Simulation summary

Calculations on the gas-phase dissociation Si(tBu)F3 → Si(tBu)F2 + F with CCSD(T)//ωB97X-D3(BJ) (remark: not checked against measurements) yield a bond dissociation energy at 0 K of 7.07 eV. Calculations on interstitial H near the β-Ga2O3(-201)/a-SiO2 interface (5.9 Å inside a-SiO2 from interface 2, coordinated by 1 O (q = +1) or 1 Si (q = -1)) with HSE06 (remark: one site in one model; one charge is only metastable; its depth differs with its charge; this method missed its lab check; includes rebonding) yield a mass-weighted displacement ΔQ between the charge states (+1/0) of 4.4 amu^½ Å. With r2SCAN+rVV10, we obtain for the Au_i defect in 2H-molybdenum(IV) selenide (remark: this charge state isn't settled) a Bader charge of the Au atom (defect charge -1) of -0.04 e. Calculations on Al(CH3)Cl2* dissociation to Al(CH3)Cl* + Cl* on the RuAl(110) surface exposing both Al and Ru with harmonic transition-state theory on RPBE//rev-vdW-DF2 yield a log10 of the forward rate constant in s⁻¹ (200 °C) of 10.2, a log10 of the forward rate constant in s⁻¹ (300 °C) of 10.6, a log10 of the forward rate constant in s⁻¹ (400 °C) of 10.9, a log10 of the backward rate constant in s⁻¹ (300 °C, per site at unit coverages) of 10.3 and a log10 of the reaction probability per collision from the gas (300 °C) of 0.0. With HSE06, we obtain for a silicon dangling bond back-bonded to three N atoms with an Br atom added, near the interface of Si3N4 on the polar faces of GaN (amorphous Si3N4 on GaN(000-1) (N face), interface no. 2, 1.0 Å from the interface into the Si3N4) (remark: one site in one model; the defect moves or rebonds away from this site) a net spin moment (charge state 0) of 0.00 μB, a length of the Br atom's shortest bond, to Si (charge state 0) of 2.192 Å and an intrinsic atomic orbital (IAO) charge of the Br atom (charge state 0) of -0.16 e. Calculations on a Ga atom (bonded to 4 O; 3.09 Å from the defect) at an O vacancy (charge +2; the missing O was bonded to 1 Ga and 3 Zn; nearest metals Zn at 2.0 Å, Zn at 2.4 Å, Zn at 2.6 Å, Ga at 2.6 Å and Zn at 3.0 Å) in amorphous Ga-Zn mixed oxide with a molar Ga-to-Zn ratio of 1:5 with r2SCAN (remark: not checked against measurements; a learned potential made the glass; without the cell's charged background, about 0.2 eV higher per unit of positive charge; with the core hole its sign may differ) yield an initial-state Ga 1s binding-energy shift (relative to its element's mean in the defect-free film) of 0.03 eV and an initial-state Ga 1s binding-energy shift (relative to the same atom without the defect) of 0.25 eV. With HSE06, we obtain for Mg on Ga's site with added H near the interface of Al2O3 on GaN(0001) (depth 6.2 Å in the GaN, Ga-polar (0001) face against Al2O3, interface 1) (remark: one site in one model; not checked against measurements) a passivation reaction energy (negative if exothermic) exchanging atoms with H2 molecules (Fermi level at mid-gap of GaN) of -0.05 eV. Calculations on a nearest-neighbor V_O–Hf_Ga pair in β-gallia [C2/m, #12] (Ga site with 6 O neighbours at a mean 2.00 Å and O site with 3 Ga neighbours at a mean 1.87 Å, magnetic moment 1 μ_B at q = +2 and 0 μ_B at q = +1, metastable configuration at q = +2) with HSE06 (remark: one charge is never the lowest (negative U); the pair isn't bound at some charges) yield a mass-weighted displacement ΔQ between the charge states (+2/+1) of 3.86 amu^½ Å and a largest displacement of an atom between the charge states (+2/+1) of 0.27 Å. Calculations on a surface O atom (bonded to 3 Zr, and to Hf of the adsorbate; 0.9 Å below the adsorbate-free surface's top heavy atom) beside intact adsorbed HfF4 on hydroxylated (-111) surface of monoclinic ZrO2 with 4.5 bridging OH groups per nm² (areal coverage of 0.75 per square nanometer) with PBEsol ΔSCF on r2SCAN+rVV10 geometries (remark: its lab check passed, but had no case like this; a bond of the surface opens) yield a core-level O 1s binding energy (from the vacuum level of the adsorbate-free surface, calibrated to one measured line) of 535.01 eV and a core-level O 1s binding-energy shift (relative to the substrate's own line) of 0.18 eV. Calculations on the dissociation of adsorbed AlH(CH3)2 into adsorbed AlH(CH3) and CH3 on the Al/Ir-terminated IrAl(110) surface bearing 7.8 Cl atoms per nm² (lateral cell area: 1.02 nm²) with rev-vdW-DF2 (remark: this method missed its lab check on clean surfaces' barriers; an adsorbed state may be short-lived; it may split as it lands; the saddle has no imaginary mode on a rigid slab; the surface itself rearranges; the layer rearranges into a higher form than its reference, and a lower one may exist; the barrier may be too low, as DFT didn't follow the whole path) yield an activation barrier from the adsorbed reactant of 0.68 eV. With transition-state theory with Eckart tunneling on PBE0-D3(BJ)//ωB97X-D3(BJ), we obtain for the gas-phase oxygen transfer Pt(acac)2 + N2O → PtO(acac)2 + N2 (acac: acetylacetonate) (remark: the same calculation in ωB97M-V missed its lab check on rates; a far lower saddle may exist) a log10 of the rate constant in cm³ molecule⁻¹ s⁻¹ (100 °C, high-pressure limit) of -41.1, a log10 of the rate constant in cm³ molecule⁻¹ s⁻¹ (200 °C, high-pressure limit) of -35.0, a log10 of the rate constant in cm³ molecule⁻¹ s⁻¹ (300 °C, high-pressure limit) of -31.0 and a log10 of the rate constant in cm³ molecule⁻¹ s⁻¹ (400 °C, high-pressure limit) of -28.2. Calculations on the gas-phase addition Mo((CH3)3CN)2Cl2 + CH3OH → Mo((CH3)3CNH)((CH3)3CN)(CH3O)Cl2 with PW6B95-D3(BJ)//ωB97X-D3(BJ) (remark: not checked against measurements) yield a reaction enthalpy at 298 K of -52.4 kJ/mol. Calculations on an O atom (bonded to 3 In and 1 Ga; 3.11 Å from the defect) at an O vacancy (charge +2; the missing O was bonded to 2 In and 1 Ga; nearest metals Ga at 2.0 Å, In at 2.3 Å, In at 2.6 Å, Ga at 2.9 Å and Ga at 3.7 Å) in amorphous In-Ga mixed oxide with a molar In-to-Ga ratio of 2:1 with r2SCAN (remark: not checked against measurements; a learned potential made the glass; without the cell's charged background, about 0.2 eV higher per unit of positive charge; with the core hole its sign may differ) yield an initial-state O 1s binding-energy shift (relative to its element's mean in the defect-free film) of 0.15 eV and an initial-state O 1s binding-energy shift (relative to the same atom without the defect) of 0.22 eV. Calculations on a missing O atom near the SiO2-on-4H-SiC interface on the polar faces (model 3) (1.9 Å into the amorphous SiO2 from interface 1, the Si face, (0001), of 4H-SiC against SiO2, total charge 0, reaction: Si-Si + H2 → Si-H + H-Si) with r2SCAN (remark: one path at one site in one model; not checked against measurements) yield a reverse barrier of 2.59 eV. With ωB97M-V//r2SCAN+rVV10, we obtain for the ligand transfer F* + SiF3Cl → Cl* + SiF4, which hands Cl to a top Li atom (originally bonded to 5 F) on LiF(100) (A = 1.18 nm² per surface cell) (remark: r2SCAN+rVV10 missed its lab check on barriers; a lower path may exist) an activation barrier (from the adsorbed state) of 0.65 eV, a transition-state energy (relative to the separated reactants) of 0.32 eV, a reverse barrier (from the adsorbed products) of 0.86 eV and an overall barrier (largest rise from any state to a later one, desorption included) of 0.65 eV. Calculations on one impact of a neutral 50 eV Ar atom on Si(111), with one H on each top Si atom, after 7.8 exchanges per nm² of H for F (incident along the normal, on a line that passes 1.72 Å from F 1.6 Å above the top and 1.72 Å from Si at the top, slab at 0 K, at the moment of the greatest force on the projectile) with r2SCAN+rVV10 on r2SCAN geometries (remark: not checked against measurements; one trajectory, not a mean) yield a potential energy (relative to the slab at rest and the projectile far away) of 24.40 eV. With HSE06, we obtain for a nearest-neighbor Sc_Mg–Ga_Mg pair in magnesium monoxide (charge -1, spin 1/2, about C2v symmetry, nucleus: Mg with 6 O at 2.09 to 2.16 Å, 2.88 Å from the atom with the most spin, mean of 4 alike) (remark: the isotropic part lacks core polarization) a principal ²⁵Mg hyperfine value (smallest in size) of -0.75 MHz, a principal ²⁵Mg hyperfine value (middle in size) of -0.84 MHz and a principal ²⁵Mg hyperfine value (largest in size) of -2.10 MHz. With r2SCAN+rVV10//rev-vdW-DF2, we obtain for the reaction HI* + Cl* → HCl* + I* on Ru(0001) precovered with 5.9 Cl per nm² (1.02 nm² cell) (remark: not checked against measurements) a reaction energy (each species adsorbed separately) of -0.56 eV. With LAK on r2SCAN geometries, we obtain for an H atom (neighbours Zn at 1.83 Å (which has 4 O), In at 1.89 Å (5 O), In at 2.28 Å (5 O); nearest O at 2.41 and 2.48 Å) at interstitial H (charge -1; as H on metal; nearest metals Zn at 1.8 Å, In at 1.9 Å, In at 2.3 Å, Zn at 2.8 Å and Zn at 3.2 Å) in amorphous In-Zn mixed oxide with a molar In-to-Zn ratio of 1:2 (remark: such values missed their lab check, which had only other elements; a learned potential made the glass; usually not the lowest form at this charge; includes a lasting rearrangement of the glass) a quadrupole coupling C_Q of ²H of -0.037 MHz and a field-gradient asymmetry η of 0.30. Calculations on a nearest-neighbor F_O–As_Ge pair in rutile germanium oxide (charge +1, spin 1/2, about Cs symmetry, nucleus: F with 2 Ge at 1.92 to 1.98 Å, part of the defect, 2.25 Å from the atom with the most spin) with PBEsol on HSE06 geometries (remark: this charge is never the stable one; in a test radical the isotropic part was over 25% off the all-electron value) yield an isotropic ¹⁹F hyperfine coupling a of 433 MHz and an axial ¹⁹F hyperfine coupling b (A∥ = a + 2b) of 85.5 MHz. With r2SCAN+rVV10//rev-vdW-DF2, we obtain for Ni(CH2CHCH2)2(ad) → Ni(CH2CHCH2)(CH2CHCH)(ad) + H(ad) on Ni/Si-terminated NiSi(111) precovered with CH3 at 5.2 × 10¹⁴ cm⁻² (lateral cell area: 1.16 nm²) (remark: the same calculation in rev-vdW-DF2 missed its lab check on clean surfaces' barriers; the surface itself rearranges; the layer rearranges into a higher form than its reference, and a lower one may exist; it binds differently on the clean surface) an energy of the transition state less that on the clean surface, both relative to the gas of 3.05 eV. Calculations on dipalladium silicide [P-62m, #189] (Fe2P-type phase, stretched in the [10-10] direction under uniaxial stress conditions) with r2SCAN (remark: past the first instability in r2SCAN) yield a true tensile stress (at 35% tensile strain) of 12.6 GPa, a true tensile stress (at 37.5% tensile strain) of 13.0 GPa, a true tensile stress (at 40% tensile strain) of 13.4 GPa, a true tensile stress (at 42.5% tensile strain) of 13.8 GPa, a true tensile stress (at 45% tensile strain) of 14.3 GPa and a true tensile stress (at 47.5% tensile strain) of 14.8 GPa. Calculations on a Cl atom (bonded to O and Zn of the surface; accepting an H bond from O) of reacted Cl2 (split into Cl (on Zn) and Cl (on O and Zn)) on hydroxylated (0001) slab of wurtzite ZnO (bridging OH: 5.6 nm⁻²) (areal coverage of 0.92 per square nanometer) with r2SCAN ΔSCF on r2SCAN+rVV10 geometries (remark: not checked against measurements; the slab has an unscreened polarization field; other products may be lower; less sure, as electrons probably drifted into a level that the hole pulls down) yield a core-level Cl 2p3/2 binding-energy shift (relative to Cl bonded to Cl in gaseous Cl2) of -3.99 eV and a final-state (screening) part of the Cl 2p3/2 shift (relative to Cl bonded to Cl in gaseous Cl2) of -2.21 eV. With LAK + Landauer transport, we obtain for Ag at the Σ7 (321)[-111] symmetric tilt grain boundary in fcc Ir (substituting for Ir, 1.21 solute atoms per nm²) (remark: the same calculation in r2SCAN missed its lab check on pure metals' clean boundaries; may not be converged) a specific resistance added to the clean boundary's of -0.015 fΩ m², a specific resistance of 0.802 fΩ m², a mean electron reflection probability of 61.2 % and a Landauer conductance per area of 0.7639 ×10¹⁵ S/m². With HISS, we obtain for a Si dangling bond (backed by two O and one Si) with added OH near the interface of SiO2 on Si(001) (model 2) (0.9 Å into the amorphous SiO2 from interface 1) (remark: one site in one model; the defect moves or rebonds away from this site; the site was built around H, so may be tight; a lower structure may be missing; not checked against measurements) a binding energy (positive if bound) relative to a free OH radical (Fermi level at the VBM of Si) of 3.52 eV, a binding energy (positive if bound) relative to a free OH radical (Fermi level at mid-gap of Si) of 4.22 eV and a binding energy (positive if bound) relative to a free OH radical (Fermi level at the CBM of Si) of 4.92 eV. With r2SCAN ΔSCF on r2SCAN+rVV10 geometries, we obtain for a C atom (in C2H5; bonded to 2 H and C, and to Si of the surface; one of 3 alike) of reacted AlEt3 (split into Al (on N) and 3 × C2H5 (on Si)) on bare (0001)-oriented β-Si3N4 surface (areal coverage of 0.67 per square nanometer) (remark: its lab check passed, but had no case like this; the surface is metastable, as it has a lower form; other products may be lower) a core-level C 1s binding energy (from the vacuum level of the adsorbate-free surface, calibrated to one measured line) of 289.68 eV. With RPBE on r2SCAN geometries, we obtain for vacancy-mediated vanadium diffusion in niobium disilicide [P6222, #180] (Nb-site substitutional–vacancy pair, vacancy also on the Nb site) (remark: not checked against measurements; an upper bound; activation energies built on it missed their lab check) a migration barrier (along [001]) of 4.70 eV, a upper bound on the migration barrier (in all three dimensions) of 4.80 eV and a top of the highest hop in which the guest moves (above the lowest guest-vacancy pair) of 4.18 eV. With r2SCAN, we obtain for the Ir_Ga defect in CuAu-I ordered As2GaIn [P-4m2, #115] (ordered model with indium and gallium on alternate (001) planes (actual alloy mostly disordered), defect charge +2) a Bader charge of As (mean over 4 atoms 2.4 Å from the defect's centre) of -0.38 e, a Bader charge of Ga (mean over 4 atoms 4.2 Å from the defect's centre) of 0.66 e and a Bader charge of In (mean over 8 atoms 4.2 Å from the defect's centre) of 0.69 e. Calculations on a single Ta adatom on Mo(110) under 1.5% of biaxial compression with PBEsol (remark: not checked against measurements) yield a hopping diffusion barrier in the easiest direction of 0.511 eV. Calculations on Ti at the Σ19(331)[1-10] STGB in fcc Al (on the most open Al site of the GB, 1 solute/0.87 nm²) with r2SCAN (remark: this method missed its lab check; may depend on the cell's size) yield a segregation energy from a substitutional site in bulk Al (negative if bound) of -0.04 eV. With r2SCAN+rVV10 on r2SCAN geometries, we obtain for an interstitial Ag impurity in carbon-doped silicon oxide (SiCOH) with 2 CH3 per 3 Si (ground-state site in each structural model, averaged over models) (remark: not checked against measurements; the glass is a bond-switching model) a transition level above valence band (+1/0) of 3.81 eV and a transition level above valence band (0/-1) of 4.55 eV. Calculations on an O vacancy with added F near the interface of HfO2 on Si(001) (1.1 Å into the amorphous HfO2 from interface 1, the upper (001) face of Si against HfO2) with TASK (remark: one site in one model; a metastable level in HSE06; includes a wider rearrangement of the stack; the same calculation in HSE06 missed its lab check) yield a transition level above valence band of Si (0/-1) of 0.27 eV.